First-principles data

According to PET-OMat-S (machine-learned potential), LaY3N4 in Pm-3m, No. 221 has an atomic volume of 15.8 Å^3/atom.